Computed values

Na+Sc co-substituted rocksalt ZnO (cation-site fractions: 4.17% Na, 4.17% Sc), stress-free, one quasi-random Zn44Na2Sc2O48 cell; r2SCAN+rVV10 (remark: the same calculation in HSE06 missed its lab check); theoretical band gap (counting any defect levels): 1.7 eV
vacancy-compensated Ga-doped Pca2₁ ZrO2, Ga on 6.25% of cation sites and vacancies on 1.56% of O sites, stress-free, one quasi-random Zr30Ga2O63 cell; HSE06 on r2SCAN+rVV10 geometries (remark: not checked against measurements); theoretical band gap (counting any defect levels): 5.1 eV
polar orthorhombic (Pca21) Hf0.5Zr0.5O2, (101) film at -3% biaxial strain, one quasi-random Hf16Zr16O64 cell; HSE06 on r2SCAN+rVV10 geometries (remark: not checked against measurements); theoretical band gap: 5.8 eV
antipolar orthorhombic (Pbca) Hf0.5Zr0.5O2 with Ge on 6.25% of the cation sites, clamped to the polar phase's (111) plane at -1% biaxial strain, in its own lowest orientation, one quasi-random Hf15Zr15Ge2O64 cell; DFT-LDA (remark: not checked against measurements); theoretical band gap (counting any defect levels): 3.4 eV
stack of α-In2Se3-type In2S3 (fourfold side down), α-In2Se3-type In2S3 (fourfold side down) and α-In2Se3-type In2S3 (fourfold side up) (bottom to top) in AbBcA BcCaB CbAaC stacking, sites lettered from the bottom, anions in capitals; HSE06 on r2SCAN+rVV10 geometries (remark: not checked against measurements); theoretical band gap: 0.3 eV
polar orthorhombic (Pca21) ZrO2 with Y on 6.25% of the cation sites and compensating vacancies on 1.56% of the O sites, (111) film at -1% biaxial strain, one quasi-random Zr30Y2O63 cell, uniform polarization reversal with oxygen crossing the cation planes, through Pbcm; HSE06 on r2SCAN+rVV10 geometries; theoretical band gap (at the transition state): 4.7 eV
polar orthorhombic Pca21 phase of HfO2 in which aluminum replaces 12.5% of the cations, filling consecutive cation planes normal to c one at a time, and 3.12% of the oxygen atoms are removed for charge balance, stress-free, Hf28Al4O62 cell; HSE (remark: not checked against measurements); theoretical band gap (counting any defect levels): 5.6 eV
wz-AlN:In (8.33 at.% of cations) with In in unbroken [0001] columns, stress-free, Al44In4N48 cell, lowest unconstrained path found for polarization reversal in 48 formula units; HSE06 on r2SCAN+rVV10 geometries; theoretical band gap (at the transition state): 4.5 eV
SrTiO3 (perovskite, 4 f.u. cell, 1 La in place of Sr, 1 Al in place of Ti), lowest arrangement found, (001) film clamped to the lattice of SrMoO3, space group P1; HSE06 on r2SCAN+rVV10 geometries (remark: not checked against measurements; for one orientation of the dopants); theoretical band gap: 3.6 eV
polar orthorhombic HfO2 (space group 29) with a cation-site Ce fraction of 12.5%, (111) film at -2% biaxial strain, one quasi-random Hf28Ce4O64 cell; HSE06 on r2SCAN+rVV10 geometries (remark: not checked against measurements); theoretical band gap (counting any defect levels): 4.0 eV
monoclinic (P21/c) Hf0.5Zr0.5O2 with Ba on 3.12% of the cation sites and compensating vacancies on 1.56% of the O sites, clamped to the polar phase's (001) plane at +1% biaxial strain, in its own lowest orientation, one quasi-random Zr16Hf15BaO63 cell; HSE06 on r2SCAN+rVV10 geometries (remark: not checked against measurements); theoretical band gap (counting any defect levels): 5.4 eV
wurtzite GaN with La on 8.33% of the cation sites, (0001) film at -1% biaxial strain, one quasi-random Ga44La4N48 cell, uniform polarization reversal through the layered hexagonal structure; HSE06 on r2SCAN+rVV10 geometries; theoretical band gap (at the transition state): 2.5 eV